Computed values

According to vdW-DF2, Bi₂Li₉Sb [Immm] has a direction-averaged hole mass m_h (harmonic mean) of 0.260 m_e, a highest Gamma-point phonon wavenumber of the calculated cell of 364.6 cm-1 and an energy relative to the composition-weighted average of Li₃Bi and Li₃Sb in their Fm-3m forms of 1.171 meV per atom.

At the PBE+D3 level, Ga3Al5As8 [Cm] shows a direction-averaged hole mass m_h (harmonic mean) of 0.171 m_e.

At the PBE+D3(BJ) level, W4Se7S [R3m] shows a direction-averaged hole mass m_h (harmonic mean) of 0.809 m_e.

According to PBE+D4, BaLi₄N₂ [I4₁/amd] has a direction-averaged hole mass m_h (harmonic mean) of 2.050 m_e.